unpassivated diamond (100) 2×1 with symmetric dimers, surface C atom (bonded to 3 C, and to C of the adsorbate; 0.1 Å above the adsorbate-free surface's top heavy atom; one of 4 alike) beside intact adsorbed pyridine, coverage 0.99 per nm²; r2SCAN+rVV10; shortest bond length C-C: 1.52 Å; longest bond length C-C: 1.59 Å; bond length C-C (to the adsorbate): 1.56 Å